First-principles data

Crystal & Space group & System & Method & tin Bader net charge at the nearest site to the fault plane [e] & Closest tin–gallium contact at the position nearest the plane of the fault [Å] & off-site shift Δr(Sn) at the site closest to the fault [Å] & Bader charge of Sn far from the fault [e] & Minimum Sn–Ga distance far from the fault plane [Å] & off-site shift Δr(Sn) at a site remote from the fault [Å] \\
\hline
cubic GaSb (gallium(III) antimonide) & F$\bar{4}$3m & substitutional Sn on the Sb sublattice at an anti-phase boundary on (110), charge -1 & r2SCAN (VASP) & 0.1 & 2.610 & 0.02 & 0.0 & 2.599 & 0.00 \\